Computed values

C12H8Cl2N2O4S in P-1 was studied in r2SCAN + SOC, where its valence-band spin splitting equals 0.00 meV, its VB spin-splitting coefficient α equals 0.00 eV Å, its conduction-band spin splitting equals 0.00 meV and its spin-splitting parameter α of the conduction band equals 0.00 eV Å.
SrS<sub>2</sub> in C2/c, monoclinic was studied in r2SCAN + SOC, where its valence-band spin splitting equals 0.00 meV, its VB spin-splitting coefficient α equals 0.00 eV Å, its conduction-band spin splitting equals 0.00 meV and its spin-splitting parameter α of the conduction band equals 0.00 eV Å.
Within r2SCAN + SOC, Bi<sub>2</sub>Ba<sub>3</sub>TeO<sub>9</sub> in P-3c1, trigonal is found to have a valence-band spin splitting of 0.00 meV, a VB spin-splitting coefficient α of 0.00 eV Å, a conduction-band spin splitting of 0.00 meV and a spin-splitting parameter α of the conduction band of 0.00 eV Å.
InZnTlBr<sub>4</sub> in P2<sub>1</sub>/m, monoclinic was studied in r2SCAN + SOC, where its valence-band spin splitting equals 0.00 meV, its VB spin-splitting coefficient α equals 0.00 eV Å, its conduction-band spin splitting equals 0.00 meV and its spin-splitting parameter α of the conduction band equals 0.00 eV Å.
Within r2SCAN + SOC, CoPTe in Pca21 is found to have a valence-band spin splitting of 90 meV and a conduction-band spin splitting of 4 meV.
Within r2SCAN + SOC, Bi<sub>2</sub>HgK<sub>2</sub>Cs<sub>2</sub> in R-3m, rhombohedral is found to have a valence-band spin splitting of 0.00 meV, a VB spin-splitting coefficient α of 0.00 eV Å, a conduction-band spin splitting of 0.00 meV and a spin-splitting parameter α of the conduction band of 0.00 eV Å.
Li6BrCl5 in C2/m was studied in r2SCAN + SOC, where its valence-band spin splitting equals 0.00 meV, its VB spin-splitting coefficient α equals 0.00 eV Å, its conduction-band spin splitting equals 0.00 meV and its spin-splitting parameter α of the conduction band equals 0.00 eV Å.
Zn<sub>2</sub>SrRb<sub>2</sub>Se<sub>4</sub> in C2/m, monoclinic was studied in r2SCAN + SOC, where its valence-band spin splitting equals 0.00 meV, its VB spin-splitting coefficient α equals 0.00 eV Å, its conduction-band spin splitting equals 0.00 meV and its spin-splitting parameter α of the conduction band equals 0.00 eV Å.
Within r2SCAN + SOC, MgBa<sub>2</sub>Sb<sub>2</sub> in Ibam, orthorhombic is found to have a valence-band spin splitting of 0.00 meV, a VB spin-splitting coefficient α of 0.00 eV Å, a conduction-band spin splitting of 0.00 meV and a spin-splitting parameter α of the conduction band of 0.00 eV Å.
AuFr<sub>3</sub>S<sub>2</sub> in R-3c, rhombohedral was studied in r2SCAN + SOC, where its valence-band spin splitting equals 0.00 meV, its VB spin-splitting coefficient α equals 0.00 eV Å, its conduction-band spin splitting equals 0.00 meV and its spin-splitting parameter α of the conduction band equals 0.00 eV Å.
CeBaN<sub>2</sub> in P6<sub>3</sub>/mmc, hexagonal was studied in r2SCAN + SOC, where its valence-band spin splitting equals 0.00 meV, its VB spin-splitting coefficient α equals 0.00 eV Å, its conduction-band spin splitting equals 0.00 meV and its spin-splitting parameter α of the conduction band equals 0.00 eV Å.
K2Mo2O7 in C2/m was studied in r2SCAN + SOC, where its valence-band spin splitting equals 0.00 meV, its VB spin-splitting coefficient α equals 0.00 eV Å, its conduction-band spin splitting equals 0.00 meV and its spin-splitting parameter α of the conduction band equals 0.00 eV Å.
Li3BaSr2BiSb2 in Amm2 was studied in r2SCAN + SOC, where its valence-band spin splitting equals 0.00 meV, its VB spin-splitting coefficient α equals 0.08 eV Å and its conduction-band spin splitting equals 0.00 meV.
Within r2SCAN + SOC, BaSc<sub>2</sub>O<sub>7</sub>B<sub>2</sub> in R32, rhombohedral is found to have a valence-band spin splitting of 0.00 meV and a conduction-band spin splitting of 0.00 meV.
Within r2SCAN + SOC, PbNa<sub>2</sub>O<sub>2</sub> in Pbcn, orthorhombic is found to have a valence-band spin splitting of 0.00 meV, a VB spin-splitting coefficient α of 0.00 eV Å, a conduction-band spin splitting of 0.00 meV and a spin-splitting parameter α of the conduction band of 0.00 eV Å.
Within r2SCAN + SOC, Tl<sub>5</sub>Br<sub>4</sub>Cl in Immm, orthorhombic is found to have a valence-band spin splitting of 0.00 meV, a VB spin-splitting coefficient α of 0.00 eV Å, a conduction-band spin splitting of 0.00 meV and a spin-splitting parameter α of the conduction band of 0.00 eV Å.